We ran DFT (r2SCAN) on B2MgN4Si (space group I-42m, no. 121) and found that its single-crystal elastic constant C33 is 483.4 GPa, its single-crystal elastic constant C44 is 209.2 GPa, its VRH Poisson's ratio is 0.238, its aggregate compressional wave velocity VP is 12.22 km s⁻¹, its polycrystalline shear wave velocity is 7.162 km s⁻¹ and its Debye temperature from elastic constants is 1179 K.
We ran DFT (r2SCAN) on TiAgAl intermetallic (space group P63/mmc, no. 194) and found that its single-crystal elastic constant C33 is 172.0 GPa, its single-crystal elastic constant C44 is 51.40 GPa, its VRH Poisson's ratio is 0.288, its aggregate compressional wave velocity VP is 5.715 km s⁻¹, its polycrystalline shear wave velocity is 3.116 km s⁻¹ and its Debye temperature from elastic constants is 406.5 K.